Calculated properties

## zinc-blende GaP, Au_{Ga} defect, charge -1, spin 1/2, about Cs symmetry, nucleus: P with 4 Ga at 2.36 to 2.38 Å, 3.85 Å from the atom with the most spin, mean of 2 alike
PBEsol on HSE06 geometries results
remark: the isotropic part lacks core polarization; in a test radical the isotropic part was over 25% off the all-electron value
isotropic ³¹P hyperfine coupling constant: 34.0 MHz
anisotropic part of the ³¹P hyperfine tensor, (A∥ − a_iso)/2: 13.6 MHz

## hydroxylated α-Al₂O₃(11̄02) with 4.1 μ1-OH and 4.1 μ-OH per nm², etch step *Al + *OH + HF(g) → *Al-F + H2O(g) (HF turning OH into H2O), periodic slab with a lateral area of 1.22 nm²
rev-vdW-DF2//r²SCAN+rVV10 results
remark: not checked against measurements; a better way to the gas may need less; no saddle was found
overall energy barrier (largest increase from any state to a subsequent one, including desorption): 1.65 eV

## wurtzite GaN (space group P63mc), B on Ga's site next to Mn on Ga's site, charge -1, spin 5/2, about C1 symmetry, nucleus: Ga with 4 N at 1.91 to 1.96 Å, 3.25 Å from the atom with the most spin
HSE results
remark: the isotropic part lacks core polarization
gallium-69 hyperfine parameter along the principal axis of weakest coupling: 8.38 MHz
intermediate-magnitude principal value of the ⁶⁹Ga hyperfine tensor: 9.04 MHz
⁶⁹Ga principal hyperfine coupling constant (largest in magnitude): 10.5 MHz

## amorphous 3:2:1 indium-gallium-zinc oxide, O atom (bonded to 2 In and 1 Ga; 3.39 Å from the defect) at an O vacancy (charge 0; the missing O was bonded to 1 In and 2 Ga; nearest metals Ga at 1.5 Å, In at 1.9 Å, Ga at 2.2 Å, Ga at 3.4 Å and Ga at 3.5 Å)
r²SCAN results
remark: such values missed their lab check; a learned potential made the glass
oxygen-17 quadrupolar coupling C_Q: 5.97 MHz
asymmetry ηQ of the quadrupole coupling tensor: 0.05

## gaseous ZnMe(CH2tBu), name: methyl(neopentyl)zinc
G0W0@ωB97X-D3(BJ)//ωB97X-D3(BJ) results
remark: not checked against measurements
binding energy of occupied level 14, counted from the highest, with levels of like energy grouped: 16.5 eV
binding energy of occupied level 15, counted from the highest, with levels of like energy grouped: 17.7 eV
binding energy of occupied level 16, counted from the highest, with levels of like energy grouped: 21.3 eV
binding energy of occupied level 17, counted from the highest, with levels of like energy grouped: 21.6 eV
binding energy of occupied level 18, counted from the highest, with levels of like energy grouped: 22.2 eV
binding energy of occupied level 19, counted from the highest, with levels of like energy grouped: 25.6 eV

## amorphous 1:1:2 indium-gallium-zinc oxide, O atom (neighbours Ga at 1.89 Å (which has 5 O), Zn at 2.05 Å (4 O), Zn at 2.15 Å (4 O), In at 2.16 Å (5 O)), defect-free quenched configuration #5, spectral broadening 1 eV, measured ZnO peak used as the energy calibration standard
r²SCAN with a full core hole results
remark: not checked against measurements; a learned potential made the glass
O K-edge absorption intensity at the top of peak 1 of 2 (as a cross section): 1.22 Mb
X-ray absorption cross-section σ at the 2nd of 2 O K-edge peaks: 0.66 Mb

## elementary step HCN* → CN* + H* on CN-precovered Ir(111) (6.8 CN/nm²), simulation cell of 1.03 nm² in the surface plane
rev-vdW-DF2 results
remark: the barrier may be too high, as the path starts above the reactants' lowest state; the layer rearranges into a higher form than its reference, and a lower one may exist; the search may have missed a lower arrangement of the layer
d(C–H) at the transition state for the bond being cleaved: 1.18 Å
magnitude of the TS imaginary frequency with the slab atoms held fixed: 192 cm⁻¹
net Bader charge of the adsorbate at the transition state: -0.01 e
ΔE_ZPE‡ for the forward reaction: -0.12 eV

## reaction Al(CH₃CH(CH₂)CH₃)Br* → Al(CH₃CH(CH₂)CH₃)* + Br* on Al-terminated D023-ZrAl₃(110)
r²SCAN+rVV10//rev-vdW-DF2 results
remark: this method puts whole depositions too far uphill
reaction energy with each species adsorbed separately: -0.01 eV

## fluorite CaF₂, Se_{F} defect
HSE results
closest selenium–calcium distance, charge state 0: 2.64 Å
selenium displacement from the lattice site in the 0 charge state: 0.02 Å
closest selenium–calcium distance, charge state -1: 2.58 Å
selenium displacement from the lattice site in the -1 charge state: 0.01 Å

## a single Rh adatom at a close-packed step of Ag(100)
RPBE results
remark: the adatom is metastable, as it's lower once it enters or rearranges the surface
adatom energy at the step bottom relative to the terrace: -0.318 eV

## Si substituting for Al near the a-Al₂O₃/a-SiO₂ interface, 0.1 Å into the amorphous Al2O3 from interface 2, at a site bonded to 4 O, Fermi level at the VBM of amorphous Al2O3, against Si and fcc Al
HSE results
remark: one site in one model; includes a wider rearrangement of the stack; not converged with the cell's size; a hybrid's energy for a metal is a doubtful reference; not checked against measurements
formation energy, charge state -1: 6.49 eV

## amorphous Ta₂O₅ surface at a coverage of 4.7 OH per nm², O atom (in C6H15O3Ti; bonded to H and Ti; accepting an H bond from O, donating an H bond to O) of the adsorbed product of the step O-Ti(OiPr)3* + H2O → O-Ti(OH)(OiPr)2* + iPrOH (earlier: Ti(OiPr)4 binds at O-H and loses OiPr as iPrOH), adsorbed at a surface density of 0.79 × 10¹⁴ per cm²
PBEsol ΔSCF on r²SCAN+rVV10 geometries results
remark: its lab check passed, but had no case like this; one small patch, and a learned potential made the glass; the surface is metastable, as it has a lower form; the product may have lower forms
O 1s BE (vs. E_vac of the adsorbate-free surface, one-point calibration to experiment): 535.41 eV
O 1s core-level shift with respect to the substrate line: 0.06 eV

## the reaction SiHCl3* → SiCl3* + H* on Co/Si-terminated CoSi(100) precovered with 0.6 iPr-dad per nm², 1.56 nm² cell, iPr-dad: 1,4-diisopropyl-1,4-diazabutadiene
r²SCAN+rVV10//rev-vdW-DF2 results
remark: the same calculation in rev-vdW-DF2 missed its lab check on clean surfaces' barriers; the energy of spin polarization is rev-vdW-DF2's; the slab's lower magnetic state isn't used; the clean surface's value is doubtful; the clean surface's cell may differ in width
difference in gas-referenced transition-state energy between the covered and clean surfaces (covered − clean): -0.40 eV

## splitting of surface-bound NH₃ into surface-bound NH₂ and H on the ruthenium (101̄5) surface already carrying 1.8 cyclopentadienyl ligands per square nanometer, simulation cell of 1.69 nm² in the surface plane
RPBE//rev-vdW-DF2 results
remark: any barrier to entering the layer is left out
saddle-point energy with respect to the gaseous reactant: 0.60 eV

## amorphous 3:1:1 indium-gallium-zinc oxide, O atom (bonded to 3 In and 1 Zn; 2.77 Å from the defect) at interstitial H (charge -1; as H on metal; nearest metals Zn at 1.9 Å, In at 1.9 Å, In at 2.1 Å, In at 3.1 Å and In at 3.2 Å)
r²SCAN results
remark: such values missed their lab check; a learned potential made the glass; usually not the lowest form at this charge; includes a lasting rearrangement of the glass
oxygen-17 quadrupolar coupling C_Q: 2.67 MHz
asymmetry ηQ of the quadrupole coupling tensor: 0.56

## bare hexagonal La2O3(0001), C atom (bonded to O and 2 C) of intact adsorbed acetylacetone (enol), coverage 0.83 per nm²
PBEsol ΔSCF on r²SCAN+rVV10 geometries results
remark: not checked against measurements; at best metastable, as a reacted form is lower; a little less sure, as it converged slowly
ΔBE(C 1s) vs. C bound to O and 2 C in Hacac(g), with bonds of 1.25, 1.43 and 1.50 Å to heavy atoms: -1.95 eV

## gas-phase dissociative ionization e⁻ + MoCpMe(CO) → MoCpMe⁺ + CO + 2 e⁻
CCSD(T)//ωB97X-D3(BJ) results
remark: not checked against measurements; some of this molecule's thresholds have a large triples correction; a ground state's spin is unsure
thermochemical threshold Eth(0 K): 7.77 eV

## monolayer In₂SeTe₂ in the α-In₂Se₃ structure with atomic sequence Se–In–Te–In–Te from bottom to top, reversed form, fourfold metal above, in the cell of the polar form with fourfold metal below
HSE06 on r²SCAN+rVV10 geometries results
remark: not checked against measurements
calculated VBM–CBM gap: 1.29 eV

## 3C-SiC (space group F4̄3m, cubic), Ag_{Si} defect, 3C polytype, charge -2, spin 1/2, about C3v symmetry, nucleus: Si with 4 C at 1.84 to 1.91 Å, 1.84 Å from the atom with the most spin, mean of 3 alike
PBEsol on HSE06 geometries results
remark: a mean over unlike nuclei or directions
Voronoi spin population of the atom: 0.010 electrons

## H interstitial near the amorphous Al₂O₃/monolayer MoS₂ interface, 2.4 Å into the amorphous Al2O3 from interface 1, bonded to 1 O at charge +1, bonded to 1 H at charge -1, Fermi level at the VBM of monolayer MoS2, against H2 molecules
HISS results
remark: one site in one model; the defect moves or rebonds away from this site; not checked against measurements
formation energy, charge state -1: 3.69 eV

## non-crystalline In-Zn oxide of metal composition In:Zn = 1:1, O atom (bonded to 2 In and 2 Zn; 3.68 Å from the defect) at an O vacancy holding two H (charge 0; as two H on metals; the missing O was bonded to 3 In; nearest metals In at 1.9 Å, In at 2.3 Å, In at 2.4 Å, Zn at 3.2 Å and Zn at 3.3 Å)
LAK on r²SCAN geometries results
remark: such values missed their lab check; a learned potential made the glass; includes a lasting rearrangement of the glass
oxygen-17 quadrupolar coupling C_Q: -1.20 MHz

## reaction HfCp2Cl2* + SiI3* → HfCp2Cl* + SiClI3* on Si-terminated HfSi(210) (axes b < c < a)
r²SCAN+rVV10//rev-vdW-DF2 results
remark: this method puts whole depositions too far uphill; an adsorbate has partly split; a pose with a barely broken bond is lower
reaction energy with each species adsorbed separately: 0.88 eV

## ZrSi₂ (zirconium silicide) (space group Cmcm, orthorhombic), vacancy-mediated scandium diffusion, Zr-site substitution with a V_Zr partner, c < a < b setting, rich conditions bounded by elemental references or zero vacancy formation energy, other phases neglected
optB86b-vdW on r²SCAN geometries results
remark: the same calculation in r2SCAN missed its lab check; diffusion in real samples may be far faster
activation energy of diffusion with equilibrium vacancies, Zr-rich: 8.58 eV
activation energy of diffusion with equilibrium vacancies, Si-rich: 6.57 eV

## luzonite Ga3AlAs4 (space group P-43m), Mo on Ga's site, an ordered alloy
DD-RSH-CAM results
q_max (stable charge states): 1 e
lowest value of q among the stable charge states: -1 e